Calculated properties

[RPBE//r2SCAN+rVV10] Cl/Si(001)-(2×1) with rebonded SB-type steps, reaction GeH4(g) + Cl* → GeH3* + HCl(g) (exchange with a surface group; the two bonds swap partners) at a surface Si atom that is rebonded to a step, in-plane supercell area 4.73 nm² (remark: not checked against measurements): adsorption energy before reaction (negative if bound) = 0.26 eV, reaction energy from separated reactants to separated products = 0.55 eV, reaction energy to the adsorbed product state, referenced to the separated reactants, before desorption = 1.24 eV, desorption energy E_des (gaseous product) = -0.69 eV
[ωB97M-V//r2SCAN+rVV10] amorphous SiO2 (4.1 OH/nm²), etch step (*O)SiF3 + HCl(g) → *OH + SiClF3(g) (HCl breaking the last Si-O back bond; once the site has reacted with 2 HF), site with one Si atom initially bonded to three F (1.56, 1.57, 1.57 Å) and one O (1.60 Å), 1.45 nm² surface cell (remark: not checked against measurements; one patch of a glass that a learned potential made; one site of one small amorphous model; the surface is metastable, as it has a lower form): adsorption energy before reaction (negative if bound) = -0.37 eV, reaction energy from the separated reactants to the separated products = 0.55 eV, energy of the separated products relative to the separated reactants, at the most favourable site found = 0.38 eV, reaction energy to the adsorbed products, referenced to the separated reactants, excluding desorption = 0.15 eV